DFT results

The (100) surface of SrAl4 in I4/mmm (8.8 Å film) was studied in DFT-PBEsol, where its surface formation energy equals 0.91 J m-2.

Within PET-OMat-S (machine-learned potential), the (010) surface of In4P2AsSb in Cm (8.6 Å film) is found to have a surface formation energy of 0.42 J m-2.

In experiments on In (I4/mmm), the mean surface energy is 0.674 J/m² (high temperature, near melting point). In(10-10) surface in No. 194 (film thickness 11.4 Å) was studied in DFT-r2SCAN (remark: doubtful: it includes the strain energy of another functional's geometry), where its surface formation energy equals 0.33 J m-2.

Al$_2$Ru(110) surface in No. 225 (film thickness 6.1 Å) was studied in optB88-vdW (remark: doubtful: it includes the strain energy of another functional's geometry), where its surface formation energy equals 1.55 J m-2.

Within DFT-PBEsol, the (10-10) face of nickeline (NiAs) in No. 194 (film thickness 12.7 Å) is found to have a surface formation energy of 1.05 J m-2.

As measured, the (111) surface of SrF2 (Fm-3m) has a surface energy of 0.43 J/m² (single crystal, (111) face, cleavage). Within DFT-r2SCAN, the (111) surface of cubic SrF2 in Fm-3m (13.2 Å film) is found to have a surface formation energy of 0.44 J m-2.

Within EAM (force field), Co$_2$NiCu(100) surface in No. 139 (film thickness 3.4 Å) is found to have a surface formation energy of 1.92 J m-2.

In$_2$GaAlAs$_3$P(010) surface in No. 8 (film thickness 4.1 Å) was studied in PET-MAD-S 1.6 (machine-learned potential), where its surface formation energy equals 0.56 J m-2.